layered hexagonal Al$_{0.67}$Sc$_{0.33}$N doped with 16.7 cat% Ga, held flat (clamped to the wurtzite phase's (0001) plane at +2% biaxial strain, one quasi-random Al24Sc16Ga8N48 cell) was studied in HSE06 on r2SCAN+rVV10 geometries (remark: not checked against measurements), where its energy relative to the wurtzite film equals 155.4 meV per formula unit. Within DFT-PBEsol, layered hexagonal AlN doped with 16.7 cat% Sc, held flat (clamped to the wurtzite phase's (0001) plane at -2% biaxial strain, one quasi-random Al40Sc8N48 cell) (remark: not checked against measurements) is found to have an energy relative to the wurtzite film of 448.1 meV per formula unit. layered hexagonal GaN doped with 33.3 cat% Y, held flat (clamped to the wurtzite phase's (0001) plane at 0% biaxial strain, one quasi-random Ga32Y16N48 cell) was studied in DFT (LDA) (remark: not checked against measurements), where its energy relative to the wurtzite film equals 322.5 meV per formula unit. layered hexagonal AlN doped with 33.3 cat% In, held flat (clamped to the wurtzite phase's (0001) plane at -3% biaxial strain, one quasi-random Al32In16N48 cell) was studied in DFT-r2SCAN (remark: not checked against measurements), where its energy relative to the wurtzite film equals 668.6 meV per formula unit. layered hexagonal GaN doped with 50 cat% Sc, held flat (clamped to the wurtzite phase's (0001) plane at -3% biaxial strain, one quasi-random Ga24Sc24N48 cell) was studied in HSE06 on r2SCAN+rVV10 geometries (remark: not checked against measurements), where its energy relative to the wurtzite film equals 378.9 meV per formula unit. layered hexagonal AlN doped with 16.7 cat% Y, held flat (clamped to the wurtzite phase's (0001) plane at +2% biaxial strain, one quasi-random Al40Y8N48 cell) was studied in DFT-r2SCAN (remark: not checked against measurements), where its energy relative to the wurtzite film equals 283.3 meV per formula unit. layered hexagonal ZnO with buckling suppressed by constraint (clamped to the wurtzite phase's (0001) plane at -3% biaxial strain) was studied in HSE06 on r2SCAN+rVV10 geometries (remark: not checked against measurements), where its energy relative to the wurtzite film equals 489.0 meV per formula unit. Within HSE06 on r2SCAN+rVV10 geometries, layered hexagonal GaN doped with 8.33 cat% Lu, held flat (clamped to the wurtzite phase's (0001) plane at +3% biaxial strain, one quasi-random Ga44Lu4N48 cell) (remark: not checked against measurements) is found to have an energy relative to the wurtzite film of 386.2 meV per formula unit.